Calculated properties

Calculations on ZrRh3B (Pm-3m) with GAM (remark: without LO-TO splitting) yield a highest optical phonon frequency at Γ of 637 cm^-1. Calculations on Na2SnTeO6 (R3) (+2% uniaxial strain along [0001]) with PBEsol (remark: without LO-TO splitting) yield a highest optical phonon frequency at Γ of 648 cm^-1. Calculations on Mo2RuNi (I4/mmm, no. 139) with PBEsol (remark: without LO-TO splitting) yield a highest optical phonon frequency at Γ of 244 cm^-1. Calculations on ordered Hg0.5Zn0.5Se (I-42d, no. 122) (under an applied pressure of 4.5 GPa) with HSE06 (remark: without LO-TO splitting) yield a highest optical phonon frequency at Γ of 243 cm^-1. With PET-OMat-S (machine-learned potential), we obtain for Fe4Al3Ge (P4/mmm) (remark: without LO-TO splitting) a highest optical phonon frequency at Γ of 337 cm^-1. With PET-MAD-S 1.6+D3(BJ) (machine-learned potential), we obtain for ordered Rb0.5K0.5O (C2/c, no. 15) (uniaxial strain ∥ [001]: +1.5%) (remark: without LO-TO splitting) a highest optical phonon frequency at Γ of 877 cm^-1. Calculations on NS2O (P-1) (at 2 GPa) with HSE06+D3(BJ) (remark: without LO-TO splitting) yield a highest optical phonon frequency at Γ of 1251 cm^-1. Calculations on ScYIr4 (F-43m, no. 216) with PBEsol (remark: without LO-TO splitting) yield a highest optical phonon frequency at Γ of 243 cm^-1. With PBEsol, we obtain for Mg2NbZn3 (P4/mmm) (remark: without LO-TO splitting) a highest optical phonon frequency at Γ of 243 cm^-1. Calculations on Ni2AuSn2 (P3m1) (at 6 GPa) with r2SCAN (remark: without LO-TO splitting) yield a highest optical phonon frequency at Γ of 258 cm^-1. With SevenNet-0 (machine-learned potential), we obtain for ordered Cd0.6Hg0.4Se0.2Te0.8 (R3m, no. 160) ((10-10)-plane biaxial strain: -2.4%) (remark: without LO-TO splitting) a highest optical phonon frequency at Γ of 150 cm^-1. With PBEsol, we obtain for Mn2Al2Ge (P-3m1, no. 164) (remark: without LO-TO splitting) a highest optical phonon frequency at Γ of 388 cm^-1. With HISS, we obtain for half-Heusler MgCuSb (remark: without LO-TO splitting) a highest optical phonon frequency at Γ of 206 cm^-1. Calculations on B2NSb (R3m) with PBEsol (remark: without LO-TO splitting) yield a highest optical phonon frequency at Γ of 1085 cm^-1. Calculations on Sr2AgAuO4 (C2/m, no. 12) with PBEsol (remark: without LO-TO splitting) yield a highest optical phonon frequency at Γ of 554 cm^-1. Calculations on CdFe2SiP (I4mm) with HISS (remark: without LO-TO splitting) yield a highest optical phonon frequency at Γ of 438 cm^-1. With r2SCAN, we obtain for SnNb2O6 (C2/c, no. 15) ((001)-plane biaxial strain: -3%) (remark: without LO-TO splitting) a highest optical phonon frequency at Γ of 912 cm^-1. With HSE06+D3(BJ), we obtain for TiSe2 (P6_3mc, no. 186) (+1.6% biaxial strain parallel to (0001), zero out-of-plane strain) (remark: without LO-TO splitting) a highest optical phonon frequency at Γ of 340 cm^-1. Calculations on Ta3Mo (Immm, no. 71) (lattice fixed to that of Zr3Mo) with r2SCAN (remark: without LO-TO splitting) yield a highest optical phonon frequency at Γ of 155 cm^-1. With GFN1-xTB (tight binding), we obtain for ordered Sn0.125Ge0.125Si0.75 (Pm, no. 6) (remark: without LO-TO splitting) a highest optical phonon frequency at Γ of 470 cm^-1. With PET-OMat-S (machine-learned potential), we obtain for Mg2Rh (P-3m1) (remark: without LO-TO splitting) a highest optical phonon frequency at Γ of 358 cm^-1. With HSE06, we obtain for Cu2AlBSe4 (I-4, no. 82) (remark: without LO-TO splitting) a highest optical phonon frequency at Γ of 568 cm^-1. Calculations on Ti3Au (P4/mmm, no. 123) with PBEsol (remark: without LO-TO splitting) yield a highest optical phonon frequency at Γ of 282 cm^-1. With PBEsol, we obtain for Li2HgS2 (I4/mmm, no. 139) (remark: without LO-TO splitting) a highest optical phonon frequency at Γ of 370 cm^-1. With PBEsol, we obtain for Sc2Te3 (C2/c, no. 15) (remark: without LO-TO splitting) a highest optical phonon frequency at Γ of 253 cm^-1. Calculations on Ca2IrRhN2 (Pmmm, no. 47) (lattice fixed to that of Sr2IrRhN2) with r2SCAN (remark: without LO-TO splitting) yield a highest optical phonon frequency at Γ of 842 cm^-1. Calculations on LaAuSe2 (Pnnm) (-4.5% biaxial strain in the (010) plane) with PBEsol (remark: without LO-TO splitting) yield a highest optical phonon frequency at Γ of 230 cm^-1. With MACE-MPA-0 (machine-learned potential), we obtain for V5Fe (Cmmm, no. 65) (remark: without LO-TO splitting) a highest optical phonon frequency at Γ of 280 cm^-1. With vdW-DF3-opt1, we obtain for BiSCl (P3m1, no. 156) (lattice fixed to that of BiSBr) (remark: without LO-TO splitting) a highest optical phonon frequency at Γ of 255 cm^-1. With r2SCAN, we obtain for Pb7SSe5Te (R3m, no. 160) (remark: without LO-TO splitting) a highest optical phonon frequency at Γ of 205 cm^-1. Calculations on ordered GeS0.2Te0.8 (C2/m, no. 12) with SevenNet-l3i5 (machine-learned potential) (remark: without LO-TO splitting) yield a highest optical phonon frequency at Γ of 159 cm^-1. Calculations on Ca3MgO4 (Cmmm) (-1.6% uniaxial strain along [001]) with r2SCAN (remark: without LO-TO splitting) yield a highest optical phonon frequency at Γ of 542 cm^-1.